{"formula": "BaNiBr6", "sg": "R-3m", "xc": "DFT (LDA)", "volume per atom [A^3/atom]": 25.9}